crystal	system	method	remark	result
reduced-density amorphous InGaZnO4 (ρ = 5.24 g cm⁻³)	O atom (neighbours Zn at 1.93 Å (which has 4 O), Zn at 1.95 Å (4 O), In at 2.10 Å (5 O), Zn at 2.31 Å (4 O)), defect-free, melt-quenched sample 8, broadened by 1 eV, energy scale aligned to the experimental peak of ZnO	LAK with a full core hole on r2SCAN geometries	not checked against measurements; a learned potential made the glass	peak cross-section of the O K-edge absorption (1st of 4 peaks) 1.29 Mb; peak cross-section of the O K-edge absorption (2nd of 4 peaks) 0.64 Mb; peak cross-section of the O K-edge absorption (3rd of 4 peaks) 0.55 Mb; peak cross-section of the O K-edge absorption (4th of 4 peaks) 0.47 Mb
amorphous In-Ga-Zn oxide (In:Ga:Zn = 5:1:6)	O atom (of a hydroxyl; neighbours In at 2.24 Å (which has 6 O), In at 2.25 Å (5 O), Zn at 2.27 Å (5 O); H at 0.970 Å; 0.97 Å from the defect) at interstitial H (charge +1; as a hydroxyl; nearest metals In at 2.6 Å, In at 2.6 Å, Zn at 2.7 Å, Zn at 2.7 Å and In at 3.0 Å), 1 eV broadening, energy scale calibrated to ZnO's measured peak	r2SCAN with a full core hole	not checked against measurements; a learned potential made the glass	peak cross-section of the O K-edge absorption (1st of 3 peaks) 1.46 Mb; peak cross-section of the O K-edge absorption (2nd of 3 peaks) 1.03 Mb; peak cross-section of the O K-edge absorption (3rd of 3 peaks) 0.56 Mb
non-crystalline Ga-Zn oxide of metal composition Ga:Zn = 5:1	O atom (neighbours Ga at 1.86 Å (which has 4 O), Ga at 1.86 Å (4 O), Ga at 1.95 Å (5 O)), defect-free quenched model 4 in its rearranged, lower-energy state, convolved with a 1 eV broadening function, energy axis calibrated on the observed ZnO peak	r2SCAN with half a core hole	not checked against measurements; a learned potential made the glass	peak cross-section of the O K-edge absorption (1st of 4 peaks) 0.96 Mb; peak cross-section of the O K-edge absorption (2nd of 4 peaks) 1.11 Mb; peak cross-section of the O K-edge absorption (3rd of 4 peaks) 1.08 Mb; peak cross-section of the O K-edge absorption (4th of 4 peaks) 0.51 Mb
non-crystalline Ga-Zn oxide of metal composition Ga:Zn = 1:5	O atom (neighbours Zn at 1.92 Å (which has 4 O), Zn at 1.97 Å (4 O), Ga at 1.99 Å (5 O), Zn at 2.08 Å (4 O)), defect-free, melt-quenched sample 1, broadened by 1 eV, energy scale aligned to the experimental peak of ZnO	r2SCAN with a full core hole	not checked against measurements; a learned potential made the glass	peak cross-section of the O K-edge absorption (1st of 4 peaks) 1.08 Mb; peak cross-section of the O K-edge absorption (2nd of 4 peaks) 0.91 Mb; peak cross-section of the O K-edge absorption (3rd of 4 peaks) 0.73 Mb; peak cross-section of the O K-edge absorption (4th of 4 peaks) 0.39 Mb
non-crystalline In-Ga oxide of metal composition In:Ga = 1:5	O atom (neighbours Ga at 1.87 Å (which has 5 O), Ga at 1.94 Å (5 O), In at 2.08 Å (5 O)), defect-free, melt-quenched sample 6, broadened by 1 eV, energy scale aligned to the experimental peak of ZnO	r2SCAN with a full core hole	not checked against measurements; a learned potential made the glass	peak cross-section of the O K-edge absorption (1st of 4 peaks) 0.80 Mb; peak cross-section of the O K-edge absorption (2nd of 4 peaks) 0.76 Mb; peak cross-section of the O K-edge absorption (3rd of 4 peaks) 0.72 Mb; peak cross-section of the O K-edge absorption (4th of 4 peaks) 0.71 Mb
amorphous In-Ga-Zn oxide (In:Ga:Zn = 1:3:6)	O atom (neighbours Zn at 1.93 Å (which has 4 O), Zn at 1.96 Å (4 O), Zn at 1.99 Å (4 O), Zn at 2.04 Å (4 O)), defect-free, quenched sample 6, 1 eV broadening, energy scale calibrated to ZnO's measured peak	r2SCAN with a full core hole	not checked against measurements; a learned potential made the glass	peak cross-section of the O K-edge absorption (1st of 3 peaks) 1.40 Mb; peak cross-section of the O K-edge absorption (2nd of 3 peaks) 0.55 Mb; peak cross-section of the O K-edge absorption (3rd of 3 peaks) 0.49 Mb
amorphous In-Zn oxide (In:Zn = 1:2)	O atom (neighbours Zn at 1.99 Å (which has 4 O), Zn at 2.07 Å (4 O), In at 2.10 Å (5 O), In at 2.11 Å (5 O)), defect-free, quenched sample 6, 1 eV broadening, energy scale calibrated to ZnO's measured peak	r2SCAN with a full core hole	not checked against measurements; a learned potential made the glass	peak cross-section of the O K-edge absorption (1st of 3 peaks) 0.91 Mb; peak cross-section of the O K-edge absorption (2nd of 3 peaks) 0.74 Mb; peak cross-section of the O K-edge absorption (3rd of 3 peaks) 0.79 Mb
amorphous InGaZnO_x (In/Ga/Zn molar ratio 1/2/1)	O atom (neighbours Ga at 1.82 Å (which has 4 O), Zn at 1.97 Å (4 O), In at 2.05 Å (5 O)), defect-free, melt-quenched sample 6, broadened by 1 eV, energy scale aligned to the experimental peak of ZnO	r2SCAN with half a core hole	not checked against measurements; a learned potential made the glass	peak cross-section of the O K-edge absorption (1st of 2 peaks) 1.10 Mb; peak cross-section of the O K-edge absorption (2nd of 2 peaks) 0.86 Mb
amorphous InGaZnO_x (In/Ga/Zn molar ratio 3/1/1)	O atom (neighbours Ga at 1.86 Å (which has 4 O), In at 2.14 Å (6 O), Zn at 2.15 Å (5 O), In at 2.17 Å (6 O)), defect-free, melt-quenched sample 8, broadened by 1 eV, energy scale aligned to the experimental peak of ZnO	LAK with a full core hole on r2SCAN geometries	not checked against measurements; a learned potential made the glass	peak cross-section of the O K-edge absorption (1st of 3 peaks) 1.04 Mb; peak cross-section of the O K-edge absorption (2nd of 3 peaks) 1.00 Mb; peak cross-section of the O K-edge absorption (3rd of 3 peaks) 0.89 Mb
non-crystalline In-Ga oxide of metal composition In:Ga = 3:1	O atom (neighbours Ga at 1.87 Å (which has 4 O), Ga at 1.92 Å (4 O), In at 2.33 Å (6 O), In at 2.34 Å (5 O); 2.58 Å from the defect) at an O vacancy (charge +2; the missing O was bonded to 2 In and 2 Ga; nearest metals Ga at 2.2 Å, Ga at 2.3 Å, In at 2.3 Å, In at 2.4 Å and Ga at 3.6 Å), spectrum broadened by 1 eV, photon energies calibrated using the experimental ZnO peak	r2SCAN with half a core hole	not checked against measurements; a learned potential made the glass	peak cross-section of the O K-edge absorption (1st of 3 peaks) 1.16 Mb; peak cross-section of the O K-edge absorption (2nd of 3 peaks) 0.86 Mb; peak cross-section of the O K-edge absorption (3rd of 3 peaks) 0.45 Mb
non-crystalline In-Zn oxide of metal composition In:Zn = 1:1	O atom (neighbours Zn at 1.91 Å (which has 4 O), Zn at 2.00 Å (4 O), Zn at 2.01 Å (4 O), In at 2.13 Å (4 O); 2.89 Å from the defect) at an O vacancy (charge 0; the missing O was bonded to 1 In and 2 Zn; nearest metals Zn at 1.4 Å, Zn at 1.7 Å, In at 1.9 Å, Zn at 3.4 Å and Zn at 3.5 Å), spectrum broadened by 1 eV, photon energies calibrated using the experimental ZnO peak	r2SCAN with half a core hole	not checked against measurements; a learned potential made the glass	peak cross-section of the O K-edge absorption (1st of 2 peaks) 0.96 Mb; peak cross-section of the O K-edge absorption (2nd of 2 peaks) 1.22 Mb
amorphous In2O3	O atom (neighbours In at 2.14 Å (which has 5 O), In at 2.15 Å (6 O), In at 2.21 Å (5 O), In at 2.38 Å (6 O); 2.42 Å from the defect) at an O vacancy (charge 0; the missing O was bonded to 4 In; nearest metals In at 2.0 Å, In at 2.2 Å, In at 2.5 Å, In at 2.5 Å and In at 3.4 Å), spectrum broadened by 1 eV, photon energies calibrated using the experimental ZnO peak	r2SCAN with a full core hole	not checked against measurements; a learned potential made the glass; it may ionize in a larger cell	peak cross-section of the O K-edge absorption (1st of 3 peaks) 0.91 Mb; peak cross-section of the O K-edge absorption (2nd of 3 peaks) 0.61 Mb; peak cross-section of the O K-edge absorption (3rd of 3 peaks) 0.86 Mb
amorphous InGaZnO_x (In/Ga/Zn molar ratio 2/1/1)	O atom (neighbours In at 2.00 Å (which has 5 O), In at 2.05 Å (5 O), In at 2.11 Å (6 O)), defect-free, melt-quenched sample 5, broadened by 1 eV, energy scale aligned to the experimental peak of ZnO	r2SCAN with a full core hole	not checked against measurements; a learned potential made the glass	peak cross-section of the O K-edge absorption (1st of 2 peaks) 0.92 Mb; peak cross-section of the O K-edge absorption (2nd of 2 peaks) 0.86 Mb
amorphous Ga-Zn oxide (Ga:Zn = 1:2)	O atom (neighbours Ga at 1.85 Å (which has 4 O), Zn at 2.02 Å (4 O), Zn at 2.03 Å (4 O), Zn at 2.20 Å (4 O); 2.89 Å from the defect) at an O vacancy (charge 0; the missing O was bonded to 2 Ga and 1 Zn; nearest metals Ga at 1.5 Å, Ga at 1.6 Å, Zn at 2.0 Å, Zn at 2.7 Å and Zn at 3.6 Å), 1 eV broadening, energy scale calibrated to ZnO's measured peak	r2SCAN with a full core hole	not checked against measurements; a learned potential made the glass	peak cross-section of the O K-edge absorption (1st of 3 peaks) 0.99 Mb; peak cross-section of the O K-edge absorption (2nd of 3 peaks) 0.90 Mb; peak cross-section of the O K-edge absorption (3rd of 3 peaks) 0.52 Mb
amorphous In-Ga-Zn oxide (In:Ga:Zn = 2:1:2)	O atom (neighbours Ga at 1.87 Å (which has 4 O), In at 2.08 Å (5 O), In at 2.19 Å (6 O); 3.76 Å from the defect) at an O vacancy (charge 0; the missing O was bonded to 2 In, 1 Ga and 1 Zn; nearest metals Zn at 1.5 Å, Ga at 1.6 Å, In at 2.7 Å, In at 2.7 Å and Zn at 3.2 Å), 1 eV broadening, energy scale calibrated to ZnO's measured peak	LAK with a full core hole on r2SCAN geometries	not checked against measurements; a learned potential made the glass	peak cross-section of the O K-edge absorption (1st of 3 peaks) 1.05 Mb; peak cross-section of the O K-edge absorption (2nd of 3 peaks) 0.74 Mb; peak cross-section of the O K-edge absorption (3rd of 3 peaks) 0.46 Mb
non-crystalline Ga-Zn oxide of metal composition Ga:Zn = 2:1	O atom (of a hydroxyl; neighbours Ga at 1.94 Å (which has 5 O), Ga at 2.01 Å (5 O); H at 0.983 Å; 0.98 Å from the defect) at interstitial H (charge +1; as a hydroxyl; nearest metals Ga at 2.4 Å, Ga at 2.5 Å, Zn at 2.8 Å, Zn at 2.9 Å and Zn at 3.3 Å), spectrum broadened by 1 eV, photon energies calibrated using the experimental ZnO peak	r2SCAN with half a core hole	not checked against measurements; a learned potential made the glass; includes a lasting rearrangement of the glass	peak cross-section of the O K-edge absorption (the only peak) 1.28 Mb